According to r2SCAN, Pd₃NiAu₂ in P4/mmm, tetragonal (spin polarization neglected) has a density of states within about 0.4 eV of the Fermi level of 1.113 states/eV per atom. At the rSCAN level, PbMgLa₂O₅ in Immm, orthorhombic (lattice parameters set to BaMgLa₂O₅ values) shows a mean electron effective mass of 0.47 electron masses. According to HSE06+D3(BJ), C₆H₄S₄ in P2₁/c, monoclinic (under 4.5 GPa pressure) has a theoretical smallest direct gap of 1.746 eV. At the MACE-MPA-0 (machine-learned potential) level, RhPt5Ru4 in P4/mmm shows a bulk modulus of 290 GPa. According to rev-vdW-DF2, SnIn₄Te₇ in P-3m1, trigonal (lattice parameters set to SnSb₄Te₇ values) has a density of states within about 0.4 eV of the Fermi level of 0.403 states/eV per atom. According to r2SCAN, Sc₂GaAlN₄ in I-4, tetragonal (+3% [110] uniaxial strain) has a static dielectric constant of 11.4. At the PBEsol level, B₅SbAs₄ in R3m, rhombohedral shows a formation energy of 0.10 eV per atom. At the r2SCAN level, LiAgMoO₄ in I-4, tetragonal shows a mean electron effective mass of 0.93 electron masses. According to PET-OMat-S+D3(BJ) (machine-learned potential), C₃H₆N₈O in P2₁/c, monoclinic has a lowest optical phonon at the zone centre (negative if imaginary) of 48.20 cm⁻¹. At the MACE-MPA-0 (machine-learned potential) level, Ti3MoIr2 in P-3m1 (remark: without LO-TO splitting) shows a highest zone-center phonon frequency of 259 cm⁻¹. At the HSE06 level, PbCdTeSe in P4/mmm shows a theoretical band gap of 0.00 eV. At the HSE06 level, Cd2PbSe2Te in P3m1 (on the lattice of Cd2HgSe2Te) shows a mean electron effective mass of 0.34 electron masses. At the PBEsol level, SrAu₄Sb₄ in I4/m, tetragonal shows a volume of 27.0 Å³ per atom. At the optB86b-vdW level, Ba₂MnNiAs₂N in P1, triclinic (up-up-down spin configuration) shows a theoretical band gap of 0.00 eV. At the r2SCAN level, Mg₂CuInSe₄ in P1, triclinic (P1 atomic arrangement with 54% mixed pairs) shows a density of 4.430 g/cm³, a mean distance to the nearest neighbour of 2.496 Å, a lattice constant a of 7.971 Å, a lattice constant b of 7.974 Å and a lattice constant c of 8.299 Å. At the PET-OMat-S (machine-learned potential) level, CdHg₃STe₃ in Amm2, orthorhombic (remark: without LO-TO splitting) shows a highest zone-center phonon frequency of 205 cm⁻¹. At the WC level, BaLiSeF in P4/nmm, tetragonal shows a shear modulus (Hill average) of 26.18 GPa, a Young's modulus (Hill average) of 65.62 GPa, an elastic constant C11 of 90.34 GPa, an elastic constant C12 of 19.61 GPa and an elastic constant C13 of 32.75 GPa. At the HSE06 level, a nanosheet of Ge₂Bi₂Te₅ shows a mean distance to the nearest neighbour of 3.007 Å, a height between the outermost atoms of 14.41 Å, a lattice constant a of 4.299 Å and a mean distance from the Te site to its first shell of neighbours of 3.070 Å. At the PBEsol level, ZnCd₂S₂Se in I4mm, tetragonal shows a volume of 19.5 Å³ per atom. At the HSE06 level, SrMg₂Ir₄Si₄ in I-42m, tetragonal shows a theoretical band gap of 0.00 eV. According to SevenNet-l3i5 (machine-learned potential), Co₆BSnPb in P4/nmm, tetragonal has a transverse speed of sound in a polycrystal of 2.131 km/s and an elastic Debye temperature of 308.8 K. According to r2SCAN, Y₂Pt₅P₂ in P4/mmm, tetragonal has a volume of 16.9 Å³ per atom. According to MACE-MPA-0 (machine-learned potential), Pd₃Te₈ in R-3, rhombohedral has an elastic constant C44 of 25.58 GPa, a Poisson's ratio (Hill average) of 0.238, a longitudinal speed of sound in a polycrystal of 2.726 km/s, a transverse speed of sound in a polycrystal of 1.599 km/s and an elastic Debye temperature of 176.7 K. According to HSE06, Zn₂SnGeN₄ in Pmn2₁, orthorhombic has a theoretical smallest direct gap of 2.014 eV.